{"formula": "monoclinic O8P2SrTi", "sg": "C2/m, No. 12", "xc": "r²SCAN", "remark": "without LO-TO splitting", "top optical phonon [cm⁻¹]": 1197}
{"formula": "tetragonal AuPtSr4", "sg": "P4/mmm, No. 123", "xc": "r²SCAN+rVV10", "energy of formation [eV per atom]": -0.6}